Simulation summary

formula; system; functional; computed VBM–CBM gap [eV]
GeSnO2; sheet; HSE06@PBE; 3.56